{"compound": "amorphous ternary oxide containing gallium and zinc in a mole ratio of 5 to 1", "system": "Ga atom (bonded to 5 O at 1.90 to 2.01 Å), defect-free, melt-quenched sample 8", "method": "HSE06 on r2SCAN geometries", "remark": "such values missed their lab check; a learned potential made the glass", "gallium-71 quadrupolar coupling C_Q [MHz]": 6.8}
{"compound": "amorphous ternary oxide containing indium and gallium in a mole ratio of 1 to 5", "system": "Ga atom (bonded to 4 O at 1.81 to 1.94 Å), defect-free, melt-quenched sample 5", "method": "HSE06 on r2SCAN geometries", "remark": "such values missed their lab check; a learned potential made the glass", "gallium-71 quadrupolar coupling C_Q [MHz]": 25.3}
{"compound": "amorphous ternary oxide containing indium and gallium in a mole ratio of 1 to 2", "system": "Ga atom (bonded to 4 O; to 5 O without the defect; 2.37 Å from the defect) at an O vacancy holding one H (charge +1; as H on metal; the missing O was bonded to 1 In and 3 Ga; nearest metals Ga at 1.9 Å, Ga at 1.9 Å, Ga at 2.4 Å, In at 2.7 Å and Ga at 3.2 Å)", "method": "DFT-r2SCAN", "remark": "such values missed their lab check; a learned potential made the glass", "gallium-71 quadrupolar coupling C_Q [MHz]": 28.2, "electric-field-gradient (EFG) asymmetry η": 0.55}